Calculated properties

[RPBE] C3Si [P-4m2] (remark: without LO-TO splitting): top optical phonon = 1027 cm-1